{"compound": "bare Ag(111) surface", "system": "ordered monolayer of the phosphonic acid C6H6F9O3P (R-PO(OH)2 → RPO3H* + ½ H2, R = 1H,1H,2H,2H-perfluorohexyl), 2.32 molecules per square nanometre, with 1 in the computational cell", "method": "rev-vdW-DF2", "remark": "this kind of calculation missed its lab check; such changes were mostly too negative", "work function difference (coated minus uncoated) [eV]": 0.75}
{"compound": "amorphous Ga-Zn oxide (Ga:Zn = 1:2)", "system": "O atom (bonded to 4 Zn; 3.02 Å from the defect) at an O vacancy with one H 3.9 Å away (charge -1; as H on metal; the missing O was bonded to 4 Zn; the metals nearest to the vacant site are Zn at 1.6 Å, Zn at 1.8 Å, Zn at 1.9 Å, Zn at 2.1 Å and Zn at 2.9 Å)", "method": "LAK on r²SCAN geometries", "remark": "such values missed their lab check; a learned potential made the glass; it may ionize in a larger cell; metals trap two of the electrons, and in HSE06 such forms are almost never as stable as charge +1; the sign means little, as η is near 1", "C_Q (e²qQ/h) of ¹⁷O [MHz]": -2.40}
{"compound": "polar orthorhombic (Pca21) ZrO2 with Ga on 12.5% of the cation sites and compensating vacancies on 3.12% of the O sites", "system": "clamped to the polar phase's (001) plane at 0% biaxial strain, in its own lowest orientation, one quasi-random Zr28Ga4O62 cell", "method": "HSE06 on r²SCAN+rVV10 geometries", "remark": "not checked against measurements; the polar phase is strongly distorted; the best-oriented polar phase is strongly distorted", "offset of the highest occupied level from that of the polar Pca2_1 film, aligned at the anions [eV]": 0.00, "conduction band minimum relative to that of the polar Pca21 film (aligned at the anions) [eV]": 0.00}
{"compound": "amorphous Ta2O5 with 4.7 × 10¹⁴ OH groups/cm²", "system": "reaction O-H* + O-Hf(C5H5)(NMe2)2* → (O)2Hf(C5H5)(NMe2)* + HNMe2 (later ligand exchange; following O-H* + HfCp(NMe2)3 → O-Hf(C5H5)(NMe2)2* + HNMe2; the grafted Hf is bonded to one O of the surface), A_cell = 1.27 nm²", "method": "r²SCAN+rVV10", "remark": "one patch of a glass that a learned potential made; the starting surface has a lower form", "μ_after − μ_before for the surface in this step (per cell, outward component, without any gaseous product) [e Å]": 0.04}
{"compound": "hexagonal La2O3", "system": "V(O)–Ge(La) complex, charge +3, on the O site with 6 La at 2.73 Å and the O site with 4 La at 2.37 to 2.45 Å, atom: O with 1 Ge at 1.78 Å and 3 La at 2.52 to 2.90 Å, 1.8 Å from the defect", "method": "r²SCAN ΔSCF", "remark": "such values missed their lab check", "ΔEB(O 1s) relative to the same site in the perfect lattice [eV]": 1.48, "O 1s BE shift referenced to the mean over O sites in the pristine host [eV]": 1.61, "initial-state component of the oxygen 1s XPS chemical shift, referenced to the same crystallographic site in the defect-free host [eV]": 1.26, "core-hole screening component of the oxygen 1s XPS chemical shift vs. the same crystallographic site in the defect-free crystal [eV]": 0.22}
{"compound": "Ru(0001), with a quarter layer of O in hcp hollows (2×2)", "system": "surface Ru atom (bonded to 9 Ru, and to 2 C of the adsorbate; 1.0 Å below the adsorbate-free surface's top heavy atom) beside intact adsorbed Pt(MeCp)Me3, coverage 0.99 per nm²", "method": "r²SCAN ΔSCF on r²SCAN+rVV10 geometries", "remark": "its lab check passed, but had no case like this; partly dissociated, with a bond stretched by over 18%", "Ru 3d5/2 BE (vs. EF, one-point calibration to experiment) [eV]": 279.58, "Ru 3d5/2 core-level shift with respect to the substrate line [eV]": -0.41, "initial-state contribution to the Ru 3d5/2 core-level shift relative to the substrate peak [eV]": -0.37, "screening component of the substrate-referenced ruthenium 3d5/2 binding-energy shift [eV]": -0.04}
{"compound": "the gas-phase oxidative addition Rh(C2H4)(acac) + CH4 → RhH(C2H4)(acac)(CH3)", "system": "acac: acetylacetonate", "method": "PW6B95-D3(BJ)//ωB97X-D3(BJ)", "remark": "the same calculation in ωB97M-V missed its lab check on activation energies; the saddle lies below the product", "enthalpic barrier at 298 K from infinitely separated reactants along the singlet reaction path [kJ mol⁻¹]": -1.0}
{"compound": "a-InGaO (In:Ga = 3:1)", "system": "O atom (of a hydroxyl; neighbours In at 2.15 Å (which has 3 O), In at 2.20 Å (6 O); H at 1.028 Å; 1.03 Å from the defect) at interstitial H (charge -1; as a hydroxyl; nearest metals In at 2.6 Å, In at 2.6 Å, In at 2.9 Å, In at 3.2 Å and In at 3.5 Å)", "method": "r²SCAN", "remark": "not checked against measurements; a learned potential made the glass; metals trap two of the electrons, and in HSE06 such forms are almost never as stable as charge +1; without the cell's charged background, about 0.2 eV higher per unit of positive charge; with the core hole its sign may differ", "initial-state O 1s binding energy relative to the average for oxygen in the defect-free film [eV]": 0.33, "initial-state oxygen 1s core-electron binding energy minus that of the same atom without the defect [eV]": 0.05}
{"compound": "an extra Ir atom in amorphous Ga2O3", "system": "charge 0, mean over cells", "method": "DD-PBE0 on r²SCAN geometries", "remark": "not checked against measurements; a learned potential made the glass; charge or spin leaves the guest in some cells; an electronic state is unsure", "energy barrier to migrate 10 Å from the most stable site [eV]": 3.10}
{"compound": "Rh/Al(100), single adatom at a close-packed step", "method": "r²SCAN+rVV10", "remark": "this method missed its lab check on barriers; the adatom is metastable, as it's lower once it enters or rearranges the surface", "energy barrier for hops parallel to the step, at its lower edge [eV]": 0.718, "step-descent barrier by hopping, from the upper step edge [eV]": 0.231, "push-out barrier for step descent, from the upper edge [eV]": 0.003}
{"compound": "SiO2(101) (α-cristobalite, 4.9 F nm⁻²)", "system": "C atom (in C6H18N3Zr; bonded to 3 H and N; one of 6 alike) of reacted Zr(NMe2)4 (split into C6H18FN3Zr (with F from the slab, on O and Si) and C2H6N (on Si)), at a coverage of 0.61/nm²", "method": "PBEsol ΔSCF on r²SCAN+rVV10 geometries", "remark": "not checked against measurements; other products may be lower", "C 1s core-level binding-energy shift relative to C bonded to 3 H and N in gaseous Zr(NMe2)4, averaged over 8 such atoms [eV]": 1.08}
{"compound": "amorphous In-Ga-Zn-O (In:Ga:Zn = 1:4:1)", "system": "O atom (neighbours Ga at 1.89 Å (which has 5 O), Zn at 1.96 Å (4 O), In at 2.07 Å (5 O)), quenched sample no. 3, free of defects, convolved with a 1 eV broadening function, energies calibrated on the observed peak of ZnO", "method": "r²SCAN with a full core hole", "remark": "such values missed their lab check; a learned potential made the glass", "rising-edge energy at 0.25 Mb in the O K-edge absorption spectrum [eV]": 531.52, "E_centroid (O K-edge XAS, 528–548 eV) [eV]": 538.78, "O K-edge XAS peak position (1st of 3 peaks) [eV]": 534.1, "O K-edge photoabsorption peak location (no. 2 of 3) [eV]": 538.9, "energy of the 3rd of 3 peaks in the O K-edge XAS spectrum [eV]": 543.8}
{"compound": "4H-SiC", "system": "F(i)–Be(Si) complex, 4H polytype, charge -1, C1 symmetry, local vibrational mode: the highest of 5, mainly a stretch of C-F", "method": "r²SCAN", "remark": "may lie within the host's longitudinal optical band", "harmonic frequency [cm⁻¹]": 994, "ω_harm (one ¹²C → ¹³C, 1.45 Å from defect F) [cm⁻¹]": 985}
{"compound": "amorphous In2O3", "system": "O atom (bonded to 4 In at 2.13 to 2.28 Å) (the higher in coupling of 2 such), defect-free, quenched sample 7", "method": "LAK on r²SCAN geometries", "remark": "such values missed their lab check; a learned potential made the glass", "C_Q (e²qQ/h) of ¹⁷O [MHz]": 1.29}
{"compound": "diffusion of the pair of substitutional Cl and a vacancy on Ti sites along the (011) twin boundary in C54 TiSi2", "system": "with a the shortest axis and c the longest", "method": "RPBE", "remark": "not checked against measurements; the defect's lowest form includes an antisite, and might come apart; a path might leave an antisite behind", "Em along [100] [eV]": 3.45, "lowest activation energy for migration along the boundary minus that in the bulk [eV]": -0.53, "migration barrier in the easiest direction minus the bulk's, plus the segregation energy [eV]": -1.32}
{"compound": "atomic F adsorbed on Rh(100)", "method": "rev-vdW-DF2", "remark": "this method missed its lab check", "chemisorption or physisorption energy (negative if bound) [eV]": -4.03, "formation energy ΔEf with respect to gaseous HF and H2 [eV]": -0.14}